Simulation summary

H_i near SiO2/4H-SiC on the polar (0001) and (0001̄) faces (model 3) (4.7 Å into the 4H-SiC from interface 2, the C face, (000-1), of 4H-SiC against SiO2, bonded to 1 C at charge +1, bonded to 3 Si at charge -1) was studied in TASK (remark: one site in one model; a metastable level in HSE06; the same calculation in HSE06 missed its lab check), where its E(+1/0) − E_V in terms of the 4H-SiC valence band edge equals 2.23 eV and its E(0/-1) − E_V in terms of the 4H-SiC valence band edge equals 0.87 eV.